Simulation summary

Compound, Symmetry, System, Method, Highest power factor over relaxation time (300 K) [×10¹⁰ W/(m K² s)], Highest power factor over relaxation time (600 K) [×10¹⁰ W/(m K² s)], Highest power factor over relaxation time (900 K) [×10¹⁰ W/(m K² s)]
Cd₅ZnO₆, C2/m, n-type conduction, HSE06+SOC, 1.7, 4.7, 8.6